Simulation summary

With r2SCAN on r2SCAN+rVV10 geometries, we obtain for a Pca2_1 ZrO2 (111) slab in vacuum (5 cation layers) (c-axis polarization, NH-for-O substitution on both sides of the slab (4 per side, cell area 46 Å²)) (remark: not checked against measurements; sensitive to the arrangement of H) a difference in vacuum energy level, positively poled face minus negatively poled face of -1.27 eV.
Calculations on a surface Cu atom (bonded to 12 Cu; 3.4 Å below the surface's top heavy atom; one of 16 alike) of Cu(100), with half a layer of Cl in fourfold hollows (c(2×2)) with PBEsol ΔSCF on r2SCAN+rVV10 geometries yield a Cu 2p3/2 binding energy (referenced to the Fermi level, calibrated to one measured line) of 932.74 eV and a binding energy offset of the copper 2p3/2 photoemission peak from the substrate's own peak of -0.07 eV.
Calculations on dissociation of adsorbed Al(Me-amd)Cl2 into adsorbed AlCl2 and adsorbed Me-amd on the Al/Rh-terminated (110) surface of RhAl (Me-amd: N,N'-dimethylacetamidinate) with harmonic transition-state theory on r2SCAN+rVV10//rev-vdW-DF2 (remark: the same calculation in rev-vdW-DF2 missed its lab check on barriers) yield a base-10 logarithm of the forward reaction rate constant in s⁻¹ at 200 °C of 10.8, a base-10 logarithm of the forward reaction rate constant in s⁻¹ at 300 °C of 11.2, a base-10 logarithm of the forward reaction rate constant in s⁻¹ at 400 °C of 11.5 and a log10 γ at 300 °C, γ = reaction probability per gas-surface collision of 0.0.
Calculations on C incorporated on the Mo sublattice (C_Mo) in 2H-MoS2 in P63/mmc with DD-RSH-CAM yield a (-/0) CTL above the VBM of 0.48 eV, a (-/0) CTL below the CBM of 0.99 eV, a (2-/-) CTL above the VBM of 1.15 eV and a (2-/-) CTL below the CBM of 0.31 eV.
With ωB97M-V//r2SCAN+rVV10, we obtain for the reaction GeCl4(g) + H* → GeCl3* + HCl(g) (exchange with a surface group; the two bonds swap partners) at a surface Si atom on H/Si(001)-(2×1) (2.36 nm² surface cell) (remark: not checked against measurements) a ΔE_ads before reaction (negative if bound) of -0.42 eV, an E(separated products) − E(separated reactants) of -0.33 eV, a reaction energy from separated reactants to adsorbed products, before desorption of -0.49 eV and an energy cost of desorbing the gaseous product from the surface of 0.15 eV.
With r2SCAN+rVV10, we obtain for the etch step (*Ge)(*GeH)(*Si)Si(OH) + H2O(g) + H2O(g) → (*Ge)(*GeH)Si(OH)2 + *SiH + H2O(g) (H2O breaking the Si-Si back bond, with a second H2O as the proton's relay) on dimer-reconstructed (100) face of Si0.5Ge0.5 with OH bound to each dimer's silicon atom and H to its germanium partner, alternating sides along the row (attack on the 2.36 Å bond of Si, initial distances to O, Si, Ge and Ge of 1.66, 2.36, 2.40 and 2.47 Å respectively, 1.22 nm² slab cell) (remark: its k-points omit Γ, so the gap may be too wide; one random arrangement of the alloy) a vacuum-referenced highest occupied eigenvalue of the slab prior to the step of -4.73 eV, a vacuum-aligned LUMO level of the starting slab of -3.24 eV and a highest occupied eigenvalue of the reacted slab, referenced to the vacuum level, with no gas-phase products present of -4.56 eV.
With rev-vdW-DF2//r2SCAN+rVV10, we obtain for the reaction O-H* + Hf(MeCp)2Me(OMe) → O-Hf(MeCp)2(OMe)* + CH4 (Hf(MeCp)2Me(OMe) = methoxo(methyl)bis(methylcyclopentadienyl)hafnium) at a full inhibitor layer of acetylacetone (enol) (bound by Hacac + OH* → C5H7O2* + H2O; 3.3 per nm²), less one molecule per cell, on a-HfO2 slab with 6.7 surface OH per nm² (1.19 nm² supercell) (remark: not checked against measurements; an unconfirmed saddle; one patch of a glass that a learned potential made) an ETS relative to the separated reactants of 1.21 eV, a barrier height measured from the adsorbed state of 1.96 eV and an increase in TS energy caused by the inhibitor, relative to the uninhibited surface, each at its best site of 1.61 eV.
With ωB97M-V with measured sublimation enthalpies, we obtain for the reaction Rh(MeCp)(chd)(g) + 1/4 CH3CH2OH(g) → Rh(s) + C6H6(g) + 1/4 CH2CO(g) + 3 C2H2(g) + 2 H2(g) (chd: 1,3-cyclohexadiene) (remark: this method missed its lab check) a ΔH_rxn(298 K) of 6.17 eV.
Calculations on the third transition state in the aqueous cleavage of the Si-O bond of Si(OH)3-OSi(OH)3 (a cluster model of SiO2) by acetic acid (3 further explicit waters, etchant at 1 mol/L, associative path; at this point: Si-O breaks) with ωB97M-V/SMD//B3LYP-D4 yield a Si–O(leaving group) Wiberg bond index of 0.21, an IAO partial charge of the central Si of 1.91 e and an IAO atomic charge on the departing O atom of -0.88 e.
Calculations on the gas-phase ion-pair formation e⁻ + GeH3(vinyl) → GeH2(vinyl)⁺ + H⁻ + e⁻ with CCSD(T)//ωB97X-D3(BJ) (remark: not checked against measurements) yield a thermodynamic threshold (T = 0 K) of 9.99 eV.
With RPBE//rev-vdW-DF2, we obtain for the surface dissociation step H2(ad) → 2 H(ad) on molybdenum(110) with a pre-existing chlorine coverage of 8.9 atoms per nm² (surface cell area 1.12 nm²) (remark: not checked against measurements; the layer rearranges into a higher form than its reference, and a lower one may exist) an energy of reaction with all species adsorbed separately of 0.03 eV.
Calculations on MoCl5 adsorbed on a full inhibitor layer of bis(dimethylamino)dimethylsilane (bound by SiMe2(NMe2)2 → SiC4H12N* + C2H6N*; 1.3 per nm²), less one molecule per cell, on bare W(110) slab (1.48 nm² supercell) with transition-state theory on rev-vdW-DF2//r2SCAN+rVV10 (remark: not checked against measurements; with estimated vibrations) yield an Arrhenius Ea for molecular desorption at 400 °C of 6.00 eV, a lg(k_des/s⁻¹), molecular desorption, T = 250 °C of -39.1, a lg(k_des/s⁻¹), molecular desorption, T = 400 °C of -26.2 and a lg(k_des/s⁻¹), molecular desorption, T = 550 °C of -18.1.
Calculations on HN(CH3)2 adspecies on the Si termination of CoSi2(111) with detailed balance with unit sticking on optB88-vdW//rev-vdW-DF2 (remark: the same calculation in rev-vdW-DF2 missed its lab check on binding energies) yield a log10 k_des (s⁻¹) at 200 °C of 4.8, a log10 k_des (s⁻¹) at 300 °C of 6.8 and a log10 k_des (s⁻¹) at 400 °C of 8.3.
Calculations on Ru on Si's site in 3C-SiC in F-43m with HSE06 (remark: less sure for a partly filled d or f shell) yield a (0/+) CTL above the VBM of 0.81 eV and a (0/+) CTL below the CBM of 1.42 eV.
Calculations on HCOOH* → CHOH* + O* on EtCp-precovered Ru(0001) (1.3 EtCp/nm²) (surface cell area 1.59 nm²) with rev-vdW-DF2 (remark: this method missed its lab check on clean surfaces' barriers; any barrier to entering the layer is left out) yield an Ea,app (from the gas-phase reactant) of -0.17 eV.
Calculations on adsorbed CF on amorphous SiO2 at an OH coverage of 4.1 groups per nm² (coverage 0.69 × 10¹⁴ cm⁻², molecular state) with rev-vdW-DF2//r2SCAN+rVV10 (remark: the same calculation in r2SCAN+rVV10 missed its lab check; one small patch, and a learned potential made the glass; the surface is metastable, as it has a lower form; at best metastable, as a reacted form is lower in r2SCAN+rVV10) yield an adsorption energy, defined as E(adsorbate/surface) − E(surface) − E(free adsorbate) of -0.47 eV.